Q: What does PBEsol give for PtPd4 in R-3m, no. 166 (+1% [0001] uniaxial strain)?
A: The a is 2.734 Å, the c-axis lattice parameter is 34.02 Å, the volumetric mass density is 14.04 g/cm³, the mean nearest-neighbor separation is 2.734 Å, the minimum first-shell distance around Pd is 2.734 Å and the longest Pd–X distance (X = first-shell neighbor) is 2.777 Å.

Task: estimate the PBEsol result for InGaN2 in P-4m2.
Answer: a 3.337 Å, c-axis lattice parameter 4.782 Å, volumetric mass density 6.629 g/cm³, mean nearest-neighbor separation 2.014 Å, minimum first-shell distance around N 1.973 Å and longest N–X distance (X = first-shell neighbor) 2.139 Å

Task: estimate the PBEsol result for ordered Ga0.25In0.75Sb in Amm2, no. 38 (+2.4% [010] uniaxial strain).
Answer: a 4.539 Å, b-axis length 9.308 Å, c-axis lattice parameter 12.68 Å, volumetric mass density 5.590 g/cm³, mean nearest-neighbor separation 2.753 Å and minimum first-shell distance around Sb 2.703 Å

Q: What does r²SCAN+D3(BJ) give for ordered MoS1.75Se0.25 in Cm, no. 8 (+1.5% [010] uniaxial strain)?
A: The a is 25.40 Å, the b-axis length is 3.233 Å, the c-axis lattice parameter is 5.493 Å, the volumetric mass density is 5.182 g/cm³, the mean nearest-neighbor separation is 2.406 Å and the minimum first-shell distance around S is 2.387 Å.

Q: What does PBE give for YInGaN3 in I4mm?
A: The a is 3.381 Å, the c-axis lattice parameter is 13.48 Å, the volumetric mass density is 6.802 g/cm³ and the mean nearest-neighbor separation is 2.136 Å.

Q: What does r2SCAN give for CaWO3 in Pm-3m, no. 221 (4 GPa)?
A: The a is 3.926 Å, the volumetric mass density is 7.460 g/cm³, the mean nearest-neighbor separation is 2.126 Å, the minimum first-shell distance around O is 1.963 Å, the longest O–X distance (X = first-shell neighbor) is 1.963 Å and the relative volume variation is -1.770 %.

Task: estimate the PBEsol result for Hf2Zr2CN3 in R3m, no. 160.
Answer: a 3.219 Å, c-axis lattice parameter 31.58 Å, volumetric mass density 10.43 g/cm³, mean nearest-neighbor separation 2.258 Å, minimum first-shell distance around Hf 2.231 Å and longest Hf–X distance (X = first-shell neighbor) 2.307 Å

Q: What does PBEsol give for Y2AuCuSb4 in P-4m2, no. 115?
A: The a is 4.295 Å, the c-axis lattice parameter is 9.832 Å, the volumetric mass density is 8.473 g/cm³, the mean nearest-neighbor separation is 2.920 Å, the minimum first-shell distance around Cu is 2.756 Å and the longest Cu–X distance (X = first-shell neighbor) is 3.288 Å.